Within optB88-vdW//r2SCAN+rVV10, the reaction BuPO3H2 → C4H10O3P* + H* (by C-H scission; BuPO3H2 = butylphosphonic acid) on clean (0001) facet of Co (A = 1.47 nm² per cell) (remark: not checked against measurements) is found to have a reaction energy (from the separated reactants to the adsorbed products) of -0.88 eV.
anatase (TiO<sub>2</sub>)_8 containing 4 substitutional Ce at Ti positions (SG P21, 1 SQS cell, unstressed, ideal-anatase axes a ≤ b) was studied in PBEsol (remark: the same calculation in PBEsol on the r2SCAN+rVV10 structure missed its lab check; the anatase cell is probably only metastable; the anatase cell is partly reconstructed), where its optical permittivity along a equals 5.84, its optical permittivity along b equals 5.84 and its optical permittivity along c equals 6.03.